First-principles data

compound  symmetry  system  theory  computed direct gap Eg,dir [eV]  lab value
Zn₂In₂S₅  R3m  -  HSE06+D3(BJ)  0.895  band gap 2.65 eV (IIIa, 77 K, direct, E perpendicular to c, reflection)
SrBiBS₄  C2/m  (0 0 1) face, 14.6 Å film  HSE12  3.184  -
BaCF  C2/m  (0 1 0) face, 8.7 Å film  HISS  4.672  -
KAuSe  Cmcm  -  HSE12s  2.991  -
Cu₂SnS₃  Fdd2  (0 1 0) face, 11.4 Å film  r²SCAN  0.297  -
ordered GaP₀.₂As₀.₄Sb₀.₄  I4̄m2  (1 0 0) face, 8.2 Å film  HSE  1.172  -
orthorhombic-I HfO₂  Pbca  (0 1 0) face, 10.0 Å film  HISS+SOC  6.170  bulk HfO2 (phase not stated): smallest direct gap 5.9 eV
ZrS₂  P2₁/m  (1 0 0) face, 14.4 Å film  HISS  2.452  -
MgCd2S2Te  P3m1  (11-20) surface, 4.2 Å film  HSE  3.367  -
YGaN₂  P3m1  (112̄0) face, 5.3 Å film  HSEsol  2.125  -
ordered CuIn₀.₅Al₀.₅Te₂  I4̄  -  GGA-PBEsol  0.535  -
BeGeAs₂  I4̄2d  (1 1 0) face, 3.8 Å film  HSE  1.968  -